With DFT-r2SCAN, we obtain for tetragonal BeCdGe2N4 (I-4, #82) a magnetization M of 0.00 μ_B/atom.